DFT results

TaMo5 [C2/m]; PET-MAD-S 1.6 (machine-learned potential); arithmetic mean of the Voigt and Reuss shear moduli 94.54 GPa; Young's modulus (Voigt–Reuss–Hill average) 240.8 GPa; isotropic Poisson ratio (VRH) 0.274; aggregate compressional wave velocity V_P 5.164 km s⁻¹; shear sound speed (polycrystalline) 2.883 km s⁻¹; Debye temperature from elastic constants 378.6 K
cubic MgPd2Al [Fm-3m]; PET-OMAD-S (machine-learned potential); arithmetic mean of the Voigt and Reuss shear moduli 36.70 GPa; Young's modulus (Voigt–Reuss–Hill average) 100.4 GPa; elastic modulus C11 145.2 GPa; elastic modulus C12 118.1 GPa; elastic modulus C44 69.61 GPa; isotropic Poisson ratio (VRH) 0.368
Li3SbSe2S2 [Fmm2]; GGA-PBEsol; arithmetic mean of the Voigt and Reuss shear moduli 10.65 GPa; Young's modulus (Voigt–Reuss–Hill average) 28.40 GPa; highest Γ-point phonon frequency of the simulation cell 408.0 cm-1; ΔE_mix vs. I-42m Li3SbS4 and I-42m Li3SbSe4 2.058 meV atom⁻¹; isotropic Poisson ratio (VRH) 0.334; aggregate compressional wave velocity V_P 3.595 km s⁻¹
orthorhombic Fe3RuAl8 [Immm]; GGA-PBEsol (remark: doubtful: it relaxed to a cell whose proportions differ from the given one's by over 8%); arithmetic mean of the Voigt and Reuss shear moduli 114.9 GPa; Young's modulus (Voigt–Reuss–Hill average) 278.7 GPa; highest Γ-point phonon frequency of the simulation cell 463.1 cm-1; ΔE_mix vs. I4/mmm RuAl2 and I4/mmm FeAl2 12.54 meV atom⁻¹; isotropic Poisson ratio (VRH) 0.213; aggregate compressional wave velocity V_P 7.762 km s⁻¹
monoclinic Sr3MgCo2O6 [C2]; rigid-ion Morse (force field) (remark: not the ground state); arithmetic mean of the Voigt and Reuss shear moduli 22.39 GPa; Young's modulus (Voigt–Reuss–Hill average) 61.31 GPa; highest Γ-point phonon frequency of the simulation cell 659.0 cm-1; ΔE_mix vs. P3121 SrMgO2 and P3121 SrCoO2 0.005 meV atom⁻¹; isotropic Poisson ratio (VRH) 0.369; aggregate compressional wave velocity V_P 4.941 km s⁻¹
rhombohedral SnCd4Se2Te3 [R3m]; PET-MAD-S 1.6 (machine-learned potential); arithmetic mean of the Voigt and Reuss shear moduli 24.06 GPa; Young's modulus (Voigt–Reuss–Hill average) 62.58 GPa; isotropic Poisson ratio (VRH) 0.300; aggregate compressional wave velocity V_P 3.497 km s⁻¹; shear sound speed (polycrystalline) 1.869 km s⁻¹; Debye temperature from elastic constants 207.8 K
rhombohedral NaBaSrO6I [R3]; r2SCAN meta-GGA; arithmetic mean of the Voigt and Reuss shear moduli 23.64 GPa; Young's modulus (Voigt–Reuss–Hill average) 61.17 GPa; elastic modulus C11 81.37 GPa; elastic modulus C12 25.47 GPa; elastic modulus C13 33.91 GPa
orthorhombic CsPSSe2 [Immm]; PET-OMAD-S (machine-learned potential); arithmetic mean of the Voigt and Reuss shear moduli 4.13 GPa; Young's modulus (Voigt–Reuss–Hill average) 10.56 GPa; isotropic Poisson ratio (VRH) 0.279; aggregate compressional wave velocity V_P 1.907 km s⁻¹; shear sound speed (polycrystalline) 1.056 km s⁻¹; Debye temperature from elastic constants 110.6 K
tetragonal ZrAgGe2 [P4/nmm]; SevenNet-l3i5 (machine-learned potential); arithmetic mean of the Voigt and Reuss shear moduli 39.36 GPa; Young's modulus (Voigt–Reuss–Hill average) 105.7 GPa; elastic modulus C11 155.4 GPa; elastic modulus C12 111.7 GPa; elastic modulus C13 79.22 GPa; elastic modulus C33 157.4 GPa
tetragonal germanium oxide [I4_1/amd]; GGA-PBEsol; arithmetic mean of the Voigt and Reuss shear moduli 89.31 GPa; Young's modulus (Voigt–Reuss–Hill average) 230.3 GPa; elastic modulus C11 346.2 GPa; elastic modulus C12 86.68 GPa; elastic modulus C13 131.0 GPa; vs expt.: GeO2 (amorphous, glass): Young's modulus = 43.3 GPa; GeO2 (rutile structure, P42/mnm): shear modulus = 150.8 GPa (298 K, isotropic average)
CsLiCdSe2 [I-4m2]; MACE-MPA-0+D3(BJ) (machine-learned potential); arithmetic mean of the Voigt and Reuss shear moduli 14.48 GPa; Young's modulus (Voigt–Reuss–Hill average) 36.11 GPa; elastic modulus C11 50.01 GPa; elastic modulus C12 12.67 GPa; elastic modulus C13 14.31 GPa; elastic modulus C33 33.90 GPa
tetragonal Ni3Pd [I4/mmm]; EAM (force field); arithmetic mean of the Voigt and Reuss shear moduli 59.71 GPa; Young's modulus (Voigt–Reuss–Hill average) 159.0 GPa; elastic modulus C11 199.0 GPa; elastic modulus C12 138.4 GPa; elastic modulus C13 133.9 GPa; elastic modulus C33 205.0 GPa